Calculated properties

TMS-silylated amorphous SiO2 with 2.1 O-SiMe3 and 2.1 OH per nm², surface Si atom (bonded to O and 2 C, and to C of the adsorbate; 1.1 Å below the adsorbate-free surface's top heavy atom) beside reacted 3-hexyne (turned into C7H13 (with CH3 from the slab, on Si)), coverage 0.69 per nm² | r2SCAN+rVV10 (remark: one small patch, and a learned potential made the glass; the surface is metastable, as it has a lower form; other products may be lower) | r(Si-O): 1.66 Å | r(Si-C): 1.86 Å | substrate–adsorbate bond distance d(Si–C): 1.88 Å